Calculated properties

C4MnNTe5 [C2/c] by rVV10 → average distance from the Te site to the atoms in its nearest-neighbour shell 2.102 Å